DFT results

1. ZB gallium arsenide, Si_Ga–Be_Ga center, charge 0, atom: Be with 4 As at 2.28 to 2.34 Å, part of the defect: r2SCAN Bader charge of Be (ground state) 1.54 e
2. zirconium nitride [#225], Be_i diffusion: r2SCAN Bader charge of Be (in the lowest state) 1.65 e, magnetic moment of Be (in the lowest state) 0 μB, relaxation volume (in the lowest state) 7.7 Å³, shortest Be-N distance (in the lowest state) 1.78 Å, shortest Be-Zr distance (in the lowest state) 2.27 Å